{"formula": "NbBAsO", "sg": "P4/nmm", "xc": "SCAN+rVV10", "density of states N(E) averaged over approximately EF ± 0.2 eV [states/eV per atom]": 0.417}
{"formula": "Sc₄RuCo", "sg": "I422", "xc": "HSE06", "density of states N(E) averaged over approximately EF ± 0.2 eV [states/eV per atom]": 0.659}
{"formula": "Tl₄IrS₄", "sg": "C2/m", "xc": "vdW-DF-cx", "density of states N(E) averaged over approximately EF ± 0.2 eV [states/eV per atom]": 0.468}
{"formula": "Ag₂CuIn₂", "sg": "C2/m", "case": "+3% biaxial strain in the (010) plane, other dimensions held", "xc": "PBEsol", "density of states N(E) averaged over approximately EF ± 0.2 eV [states/eV per atom]": 0.315, "strain energy Es [meV atom⁻¹]": 17.35, "mean in-plane stress σ∥ (positive = tensile) [GPa]": 4.791}
{"formula": "Hf4Sb2AsP", "sg": "P-3m1", "xc": "PBEsol", "density of states N(E) averaged over approximately EF ± 0.2 eV [states/eV per atom]": 0.216, "VRH shear modulus G [GPa]": 68.49, "Hill-averaged Young's modulus [GPa]": 174.2, "elastic stiffness constant C11 [GPa]": 180.3, "elastic stiffness constant C12 [GPa]": 87.62, "elastic stiffness constant C13 [GPa]": 102.8}
{"formula": "Zr2NiSi2", "sg": "Immm", "case": "on the lattice of Zr2PdSi2", "xc": "PBEsol", "density of states N(E) averaged over approximately EF ± 0.2 eV [states/eV per atom]": 0.800}
{"formula": "Ba₂YZrO₆", "sg": "C2/m", "case": "at 15 GPa", "xc": "r2SCAN", "remark": "doubtful: the average over energy may be far from the value at the Fermi level itself, and can even change the other way", "density of states N(E) averaged over approximately EF ± 0.2 eV [states/eV per atom]": 1.036}
{"formula": "Hf₂Ge", "sg": "I4/mcm", "case": "+1.5% uniaxial strain along [001]", "xc": "PBEsol", "remark": "doubtful", "density of states N(E) averaged over approximately EF ± 0.2 eV [states/eV per atom]": 0.410}
{"formula": "Y₃AgPd₂Si₂Ge", "sg": "Amm2", "xc": "LAK", "density of states N(E) averaged over approximately EF ± 0.2 eV [states/eV per atom]": 0.512}
{"formula": "NbW₄V₅", "sg": "P4/mmm", "case": "on the lattice of NbW4Mo5", "xc": "r²SCAN+rVV10", "density of states N(E) averaged over approximately EF ± 0.2 eV [states/eV per atom]": 1.094}
{"formula": "purple gold (AuAl₂)", "case": "+1.5% shear strain between [001] and [110]", "xc": "AM05", "density of states N(E) averaged over approximately EF ± 0.2 eV [states/eV per atom]": 0.302, "mean Fermi velocity ⟨vF⟩ [10⁵ m/s]": 10.93}
{"formula": "Zr₃Rh₂Ga₄", "sg": "P6̄", "case": "at 16 GPa", "xc": "HSE06", "density of states N(E) averaged over approximately EF ± 0.2 eV [states/eV per atom]": 0.178}
{"formula": "VRu₄Ge₃", "sg": "I4/mmm", "xc": "r2SCAN", "density of states N(E) averaged over approximately EF ± 0.2 eV [states/eV per atom]": 0.309, "highest spin magnetic moment among all atomic sites [μB]": 0.986}
{"formula": "Ir₃Mg₄", "sg": "R3̄m", "xc": "PBEsol", "density of states N(E) averaged over approximately EF ± 0.2 eV [states/eV per atom]": 0.825}
{"formula": "AlRuO3", "sg": "Pm-3m", "xc": "WC", "remark": "doubtful", "density of states N(E) averaged over approximately EF ± 0.2 eV [states/eV per atom]": 0.743}
{"formula": "TiNi₅", "sg": "C2/m", "xc": "r2SCAN", "density of states N(E) averaged over approximately EF ± 0.2 eV [states/eV per atom]": 1.017, "E − E(Cmmm) [meV atom⁻¹]": 14.41}
{"formula": "ScNi₅", "sg": "P6/mmm", "case": "+4.5% shear strain between [1-100] and [11-20]", "xc": "PBEsol", "density of states N(E) averaged over approximately EF ± 0.2 eV [states/eV per atom]": 1.058, "spin polarisation of the electronic states near the Fermi level [%]": -16.60, "highest spin magnetic moment among all atomic sites [μB]": 0.308, "strain energy Es [meV atom⁻¹]": 6.392, "τ [GPa]": 3.631}
{"formula": "Fe₃Ir", "sg": "P4/mmm", "case": "+2.4% biaxial strain in the (001) plane", "xc": "PBEsol", "density of states N(E) averaged over approximately EF ± 0.2 eV [states/eV per atom]": 0.768, "mean Fermi velocity ⟨vF⟩ [10⁵ m/s]": 3.143, "spin polarisation of the electronic states near the Fermi level [%]": -9.50, "highest spin magnetic moment among all atomic sites [μB]": 2.719, "strain energy Es [meV atom⁻¹]": 11.36, "mean in-plane stress σ∥ (positive = tensile) [GPa]": 6.246}
{"formula": "Co₂AlSi₂", "sg": "P3̄m1", "case": "+1.12% shear strain between [1-100] and [11-20]", "xc": "r2SCAN", "density of states N(E) averaged over approximately EF ± 0.2 eV [states/eV per atom]": 0.284, "strain energy Es [meV atom⁻¹]": 0.582, "τ [GPa]": 1.386}
{"formula": "Ba₂Au₂Zn", "sg": "C2/m", "case": "-0.8% biaxial strain in the (001) plane", "xc": "PBEsol", "density of states N(E) averaged over approximately EF ± 0.2 eV [states/eV per atom]": 0.643, "strain energy Es [meV atom⁻¹]": 0.596, "mean in-plane stress σ∥ (positive = tensile) [GPa]": -0.426}
{"formula": "BaSn₅", "sg": "P6/mmm", "xc": "r2SCAN", "remark": "doubtful", "density of states N(E) averaged over approximately EF ± 0.2 eV [states/eV per atom]": 0.392}
{"formula": "Co4Ag", "sg": "R-3m", "case": "on the lattice of Co4Cu", "xc": "HSE06", "density of states N(E) averaged over approximately EF ± 0.2 eV [states/eV per atom]": 0.393, "spin polarisation of the electronic states near the Fermi level [%]": -53.13, "highest spin magnetic moment among all atomic sites [μB]": 2.013}
{"formula": "Cd4S3Se", "sg": "Pmm2", "xc": "rev-vdW-DF2", "density of states N(E) averaged over approximately EF ± 0.2 eV [states/eV per atom]": 0.042}
{"formula": "CaInSi", "sg": "P6₃/mmc", "case": "at 2 GPa", "xc": "OFR2", "density of states N(E) averaged over approximately EF ± 0.2 eV [states/eV per atom]": 0.386}
{"formula": "VTe2", "sg": "R3m", "xc": "rev-vdW-DF2", "density of states N(E) averaged over approximately EF ± 0.2 eV [states/eV per atom]": 0.491, "mean Fermi velocity ⟨vF⟩ [10⁵ m/s]": 2.422, "spin polarisation of the electronic states near the Fermi level [%]": -48.43, "highest spin magnetic moment among all atomic sites [μB]": 0.845}
{"formula": "Ru₃Ni", "sg": "Pmm2", "case": "-1.5% biaxial strain in the (001) plane", "xc": "LAK", "density of states N(E) averaged over approximately EF ± 0.2 eV [states/eV per atom]": 1.044, "mean Fermi velocity ⟨vF⟩ [10⁵ m/s]": 3.362, "strain energy Es [meV atom⁻¹]": 9.721, "mean in-plane stress σ∥ (positive = tensile) [GPa]": -7.947}
{"formula": "Ru₄CoAu₄", "sg": "I4/mmm", "xc": "LDA (VWN)", "density of states N(E) averaged over approximately EF ± 0.2 eV [states/eV per atom]": 1.304, "spin polarisation of the electronic states near the Fermi level [%]": -28.70, "highest spin magnetic moment among all atomic sites [μB]": 1.831}
{"formula": "Ca4AgTiN2", "sg": "Amm2", "xc": "LDA", "density of states N(E) averaged over approximately EF ± 0.2 eV [states/eV per atom]": 0.547, "spin polarisation of the electronic states near the Fermi level [%]": 30.08, "highest spin magnetic moment among all atomic sites [μB]": 2.126}
{"formula": "RhSbTe", "sg": "Pmn2₁", "xc": "WC", "density of states N(E) averaged over approximately EF ± 0.2 eV [states/eV per atom]": 0.194}
{"formula": "PrNiSi", "sg": "P4/nmm", "xc": "HSE06", "density of states N(E) averaged over approximately EF ± 0.2 eV [states/eV per atom]": 0.585, "spin polarisation of the electronic states near the Fermi level [%]": 22.32, "highest spin magnetic moment among all atomic sites [μB]": 2.045}
{"formula": "ScRhIn5", "sg": "P4/mmm", "case": "+1% uniaxial strain along [100]", "xc": "r2SCAN", "density of states N(E) averaged over approximately EF ± 0.2 eV [states/eV per atom]": 0.305, "strain energy Es [meV atom⁻¹]": 0.762, "axial stress under uniaxial loading (tensile positive) [GPa]": 1.171}
{"formula": "Pd₄AgGa", "sg": "Cmmm", "xc": "GAM", "density of states N(E) averaged over approximately EF ± 0.2 eV [states/eV per atom]": 0.363}